Computed values

CaLaMgTaO6 (P21), (001) surface, against: GaAs | band alignment (HSE06, as a correction to r2SCAN+rVV10) (remark: from the mean of two faces 0.7 eV apart; about 1.1 eV more on a face of like energy) | barrier for holes from GaAs by HSE06 at the most stable face: 1.22 eV | limiting barrier from GaAs by HSE06: 1.22 eV
YMoO3 (Pnma), (121) surface | band alignment (HSE06, as a correction to r2SCAN+U+rVV10) (remark: about 0.6 eV less on a face of like energy) | barrier for holes from GaAs by HSE06 at the most stable face: -0.56 eV | limiting barrier from GaAs by HSE06: -0.56 eV